Calculated properties

ZrTi2Pt2NiGe3 (Cm) by GGA-PBEsol => longitudinal speed of sound in a polycrystal 5.234 km/s, transverse speed of sound in a polycrystal 2.751 km/s, elastic Debye temperature 355.6 K
B1 TiO by MACE-MPA-0 (machine-learned potential) => longitudinal speed of sound in a polycrystal 7.541 km/s, transverse speed of sound in a polycrystal 3.593 km/s, elastic Debye temperature 564.9 K; vs lab value: Debye temperature = 612 K (cubic)